1. cristobalite-like germanium(IV) selenide in I$\bar{4}$2d, #122, substitutional Fe on the Ge site (FeGe), dopant-favourable growth limit, (Δμ_Fe, Δμ_Ge) = (-0.64, -0.53) eV with respect to the elements: r2SCAN+rVV10 with HSE06 band edges (remark: not checked against measurements) formation energy E$_f$ of the defect with charge +1 for a Fermi level at the top of the valence band 0.91 eV, formation energy E$_f$ of the defect with charge 0 for a Fermi level at the top of the valence band 1.06 eV, formation energy E$_f$ of the defect with charge -1 for a Fermi level at the top of the valence band 1.79 eV, formation energy E$_f$ of the defect with charge -2 for a Fermi level at the top of the valence band 3.74 eV, formation energy E$_f$ of the defect with charge -3 for a Fermi level at the top of the valence band 6.48 eV, defect formation energy with E$_F$ halfway between the VBM and CBM 0.61 eV
2. ferroelectric LiTaO3 in R3c, interstitial Ti, with the pure elements as reservoirs: HSE06 (remark: a lower state may be missing; a hybrid suits this metal reservoir poorly; not checked against measurements) formation energy E$_f$ of the defect with charge +2 for a Fermi level at the top of the valence band -8.28 eV
3. wurtzite AlN in P63mc, interstitial Ag, in the growth that favours it most, with chemical potentials relative to the elements of 0 eV for Ag: r2SCAN with HSE06 band edges (remark: a lower state may be missing; not checked against measurements) formation energy E$_f$ of the defect with charge +1 for a Fermi level at the top of the valence band 4.96 eV, formation energy E$_f$ of the defect with charge -1 for a Fermi level at the top of the valence band 14.89 eV, formation energy E$_f$ of the defect with charge -2 for a Fermi level at the top of the valence band 20.93 eV, formation energy E$_f$ of the defect with charge -3 for a Fermi level at the top of the valence band 27.09 eV, defect formation energy with E$_F$ halfway between the VBM and CBM 7.76 eV
4. HfZrO$_4$ (hafnium zirconate) in Cmmm, #65, substitutional H on the O site (HO), at the 4g position coordinated by 1 Hf and 2 Zr atoms, mean bond length 2.10 Å, optimal growth conditions for incorporation, with H and O chemical potentials of -0.71 and -5.38 eV referenced to the pure elements: r2SCAN with HSE06 band edges + a polaron self-interaction correction (remark: the host itself is unstable; the chemical potentials are unsure; not checked against measurements) formation energy E$_f$ of the defect with charge 0 for a Fermi level at the top of the valence band 1.33 eV
5. hexagonal cadmium(II) selenide, substitutional Ga on the Cd site (GaCd), dopant-favourable growth limit, (Δμ_Ga, Δμ_Cd) = (0, -0.1) eV with respect to the elements: r2SCAN+rVV10 with HSE06 band edges (remark: not checked against measurements) formation energy E$_f$ of the defect with charge +1 for a Fermi level at the top of the valence band -1.09 eV, defect formation energy with E$_F$ halfway between the VBM and CBM -0.29 eV
6. YAG (yttrium aluminium garnet), Mo interstitial defect (Mo$_{\mathrm{i}}$), best-case growth conditions for incorporation, μ_Mo = 0 eV with the elemental standard state as zero: r2SCAN with HSE06 band edges (remark: a lower state may be missing; not checked against measurements) formation energy E$_f$ of the defect with charge +2 for a Fermi level at the top of the valence band 0.09 eV, formation energy E$_f$ of the defect with charge +1 for a Fermi level at the top of the valence band 4.75 eV, formation energy E$_f$ of the defect with charge 0 for a Fermi level at the top of the valence band 9.73 eV
7. WO3 in P21/c, interstitial Ta, in the growth that favours it most, with chemical potentials relative to the elements of -5.09 eV for Ta: r2SCAN with HSE06 band edges (remark: a lower state may be missing; an unsure finite-size correction; not checked against measurements) formation energy E$_f$ of the defect with charge +5 for a Fermi level at the top of the valence band -11.96 eV, defect formation energy with E$_F$ halfway between the VBM and CBM -4.20 eV
8. tetragonal perovskite barium metatitanate, Cl interstitial defect (Cl$_{\mathrm{i}}$), best-case growth conditions for incorporation, μ_Cl = -1.52 eV with the elemental standard state as zero: r2SCAN with HSE06 band edges (remark: the perfect host is probably unstable at 0 K; a lower state may be missing; the guest may have taken a host atom's site; not checked against measurements) formation energy E$_f$ of the defect with charge +1 for a Fermi level at the top of the valence band 3.48 eV, formation energy E$_f$ of the defect with charge -1 for a Fermi level at the top of the valence band 8.15 eV, defect formation energy with E$_F$ halfway between the VBM and CBM 5.13 eV
9. h-boron nitride, Fe interstitial defect (Fe$_{\mathrm{i}}$), best-case growth conditions for incorporation, μ_Fe = 0 eV with the elemental standard state as zero: r2SCAN+rVV10 with HSE06 band edges (remark: a lower state may be missing; not checked against measurements) formation energy E$_f$ of the defect with charge +1 for a Fermi level at the top of the valence band 0.86 eV, formation energy E$_f$ of the defect with charge 0 for a Fermi level at the top of the valence band 3.85 eV, formation energy E$_f$ of the defect with charge -1 for a Fermi level at the top of the valence band 9.36 eV, defect formation energy with E$_F$ halfway between the VBM and CBM 3.62 eV
10. ZnInGaO$_4$ (IGZO) in R3m, #160, substitutional Sn on the Zn site (SnZn), dopant-favourable growth limit, (Δμ_Sn, Δμ_Zn) = (0, -0.48) eV with respect to the elements: r2SCAN with HSE06 band edges + a hydrogenic model with r2SCAN's band mass (remark: not checked against measurements) formation energy E$_f$ of the defect with charge +1 for a Fermi level at the top of the valence band -1.94 eV, formation energy E$_f$ of the defect with charge 0 for a Fermi level at the top of the valence band 1.06 eV
11. cubic Y2O3 in Ia-3, Ca on Y's site, on the 8a site with 6 O neighbours at a mean 2.28 Å, in the growth that favours it most, with chemical potentials relative to the elements of -5.31 eV for Ca and -8.04 eV for Y: r2SCAN with HSE06 band edges + a polaron self-interaction correction (remark: not checked against measurements) formation energy E$_f$ of the defect with charge 0 for a Fermi level at the top of the valence band 1.57 eV
12. cubic SrTiO3 in Pm-3m, Ru on Ti's site, with the pure elements as reservoirs: HSE06 (remark: a hybrid suits this metal reservoir poorly; not checked against measurements) formation energy E$_f$ of the defect with charge -1 for a Fermi level at the top of the valence band 9.12 eV, formation energy E$_f$ of the defect with charge -2 for a Fermi level at the top of the valence band 11.78 eV
13. B-ditantalum pentoxide in C2/c, #15, Mo interstitial defect (Mo$_{\mathrm{i}}$), best-case growth conditions for incorporation, μ_Mo = 0 eV with the elemental standard state as zero: r2SCAN with HSE06 band edges (remark: a lower state may be missing; an unsure finite-size correction; not checked against measurements) formation energy E$_f$ of the defect with charge +6 for a Fermi level at the top of the valence band -15.20 eV, formation energy E$_f$ of the defect with charge +5 for a Fermi level at the top of the valence band -13.20 eV, formation energy E$_f$ of the defect with charge +4 for a Fermi level at the top of the valence band -10.88 eV, defect formation energy with E$_F$ halfway between the VBM and CBM -1.40 eV
14. zinc-blende ZnSe in F-43m, interstitial W, in the growth that favours it most, with chemical potentials relative to the elements of 0 eV for W: r2SCAN with HSE06 band edges (remark: a lower state may be missing; not checked against measurements) formation energy E$_f$ of the defect with charge +2 for a Fermi level at the top of the valence band 2.86 eV, formation energy E$_f$ of the defect with charge +1 for a Fermi level at the top of the valence band 4.30 eV, formation energy E$_f$ of the defect with charge 0 for a Fermi level at the top of the valence band 6.47 eV, defect formation energy with E$_F$ halfway between the VBM and CBM 5.28 eV
15. alpha-Al2O3 in R-3c, interstitial Fe, in the growth that favours it most, with chemical potentials relative to the elements of 0 eV for Fe: r2SCAN with HSE06 band edges (remark: a lower state may be missing; an unsure finite-size correction; not checked against measurements) formation energy E$_f$ of the defect with charge +4 for a Fermi level at the top of the valence band -5.28 eV, formation energy E$_f$ of the defect with charge +3 for a Fermi level at the top of the valence band -4.71 eV, formation energy E$_f$ of the defect with charge -4 for a Fermi level at the top of the valence band 40.96 eV
16. GaP (gallium monophosphide), Co interstitial defect (Co$_{\mathrm{i}}$), best-case growth conditions for incorporation, μ_Co = -0.28 eV with the elemental standard state as zero: r2SCAN with HSE06 band edges (remark: a lower state may be missing; not checked against measurements) formation energy E$_f$ of the defect with charge +1 for a Fermi level at the top of the valence band 1.28 eV, formation energy E$_f$ of the defect with charge 0 for a Fermi level at the top of the valence band 2.67 eV, formation energy E$_f$ of the defect with charge -1 for a Fermi level at the top of the valence band 4.35 eV, defect formation energy with E$_F$ halfway between the VBM and CBM 2.41 eV